Computed values

compound, space group, functional, volume [Å³ per atom]
Cr3Nb5Se20, Pm, r2SCAN+rVV10, 22.0
PdSi31B16P16, C2, r²SCAN, 15.2